With r²SCAN+rVV10, we obtain for the reaction Ge2H6(g) → Ge2H5* + H* (dissociative adsorption) at two neighbouring rebonded atoms at a step's foot (bare Si and bare Si) on clean Si(001)-2×1 with rebonded SB steps (4.73 nm² cell) (remark: not checked against measurements; other bonds change too; the steps were kept buckled, though a level form with spins is lower in some methods) an adsorption energy before reaction (negative if bound) of -0.80 eV.
With rev-vdW-DF2 on r²SCAN+rVV10 geometries, we obtain for one CO molecule in porous low-k organosilicate glass (SiCOH) with two methyl groups per three Si atoms (simulated as Si27C18O45H54) (most stable site in a single supercell, center 2.96 Å from the nearest unperturbed host atom, shortest guest–host distance d(O–H) = 2.93 Å) (remark: not checked against measurements; the glass is a bond-switching model) a solution energy (from the free gas, negative if bound) of -0.20 eV.
Calculations on the etch step *AlF2 + HCl(g) → *AlF2-Cl + H (on 1 N) (HCl splitting its H-Cl bond) on AlN(0001), with three F for every four top Al atoms (1.00 nm^2 surface supercell) with r²SCAN+rVV10 (remark: other bonds change too; the polar slab has an unscreened field; the product isn't quite the equation's) yield a zero-point correction to the reaction energy (from the separated reactants to the product) of 0.17 eV.
With r²SCAN+rVV10, we obtain for the reaction PH3(g) → PH2* + H* (dissociative adsorption) at the two atoms of one dimer (bare Ge and bare Ge) on clean Si(001) 2×1 surface terminated by two atomic layers of Ge (periodic surface cell, 2.36 nm²) (remark: this method missed its lab check on barriers) an activation barrier (from the adsorbed state) of 0.96 eV, a transition-state energy (relative to the separated reactants) of -0.11 eV and a reverse barrier of 1.44 eV.
With r²SCAN+rVV10, we obtain for the reaction O-H* + HfCp(NMe2)3 → O-Hf(C5H5)(NMe2)2* + HNMe2 (HfCp(NMe2)3 = (cyclopentadienyl)tris(dimethylamido)hafnium) at a full inhibitor layer of pivalic acid (bound by tBuCOOH + OH* → C5H9O2* + H2O; 2.8 per nm²) on amorphous SiO2 with 4.1 OH per nm² (1.45 nm² cell) (remark: a spectator ligand has slipped on or left its metal; one patch of a glass that a learned potential made; the slab has a lower form) a reacting H-N distance at the transition state of 1.03 Å, a reacting Hf-O distance at the transition state of 3.08 Å, a reacting O-H distance at the transition state of 1.95 Å and a reacting Hf-N distance at the transition state of 2.31 Å.
With BEEF-vdW + harmonic transition-state theory on rescaled rev-vdW-DF2 geometries and vibrations, we obtain for inward diffusion of O at the Al-terminated γ-TiAl(110) surface (indices of the four-atom cell, the most weakly bound atom of an adsorbed layer of 4.4 O atoms/nm² (3 per cell), with the others left on the surface, from its most stable site on the surface to that up to 2.15 Å deep) (remark: not checked against measurements; the shallow and deep sites lie at nearly one depth) a log10 of the rate constant in s⁻¹ (200 °C) of -4.4, a log10 of the rate constant in s⁻¹ (300 °C) of -1.3 and a log10 of the rate constant in s⁻¹ (400 °C) of 0.8.
With HSE06 on r²SCAN+rVV10 geometries, we obtain for polar orthorhombic (Pca21) Hf0.5Zr0.5O2 with Ce on 6.25% of the cation sites ((001) film at 0% biaxial strain, one quasi-random Hf15Zr15Ce2O64 cell, lowest unconstrained path found for polarization reversal in 32 formula units) a computed band gap (at the transition state) of 4.1 eV.
With RPBE//r²SCAN+rVV10, we obtain for the reaction Al(dmae)2* + Hdmae(g) → Al(dmae)3* + H* (on O) (dmae = 2-dimethylaminoethoxide) at a top Al atom (originally bonded to 3 O) on clean α-Al2O3(0001) (1.37 nm^2 surface supercell) (remark: not checked against measurements; a state may be metastable; crowded by its periodic images) a reaction energy of the ligand's uptake of 0.21 eV.